Computed values

compound  symmetry  case  theory  remark  result
tetragonal PdAuAgIn  I-4m2  -2.4% biaxial strain in the (100) plane  r2SCAN  -  lowest zone-center optical phonon frequency (negative if imaginary) 94.28 1/cm
trigonal In2GaSb3  P3m1  -  PBEsol  -  C33 86.49 GPa; C44 20.40 GPa; Poisson's ratio from the Hill-averaged bulk and shear moduli 0.284; Vickers hardness predicted by an empirical model 3.425 GPa; longitudinal acoustic velocity (polycrystalline average) 3.651 km s⁻¹; polycrystalline transverse sound velocity 2.005 km s⁻¹
monoclinic TaMoW2  P2/m  -  r²SCAN+SOC  -  V/N 16.3 Å3/atom
tetragonal ordered Hf0.75Ti0.25N  I4/mmm  -  r2SCAN  -  V/N 11.2 Å3/atom
rhombohedral Ba3La4O9  R32  -  r²SCAN+D3(BJ)  without LO-TO splitting  ω_max(Γ) 600 1/cm
orthorhombic ordered CGe0.5Si3.5  Imm2  -  PBEsol  without LO-TO splitting  ω_max(Γ) 614 1/cm
tetragonal Zr2MoAu  P4/mmm  -  MS-PBEl  -  heat of formation -0.41 eV/atom
tetragonal RbNa2BN2  I4/mmm  -  rSCAN  -  calculated VBM–CBM gap 2.57 eV
Y2MnV3Al4C2  Fmmm  -  PBEsol  not the ground state  heat of formation -0.35 eV/atom
trigonal RbHgAlF6  P312  -  r2SCAN  -  lowest zone-center optical phonon frequency (negative if imaginary) 35.42 1/cm
tetragonal Mg2AgGaSe4  I-42m  +2.25% shear strain between [100] and [001]  r2SCAN  -  calculated direct band gap 1.974 eV
orthorhombic NbMo  Imma  -  MACE-MPA-0 (machine-learned potential)  without LO-TO splitting  ω_max(Γ) 238 1/cm
L11 PtPd  -  -  PBEsol+SOC  -  D(E) averaged from about 0.2 eV below to about 0.2 eV above E_F 1.671 states/eV per atom; mean Fermi velocity ⟨v_F⟩ 3.389 10⁵ m/s
monoclinic YScNb2O8  P2  -  optB86b-vdW  -  V/N 12.1 Å3/atom
monoclinic ordered WTe1.25Se0.75  Cm  -  rVV10  doubtful  m_e* 0.50 m_e
Sc2MnOs2Sn  P-3m1  -  r2SCAN  -  V/N 16.9 Å3/atom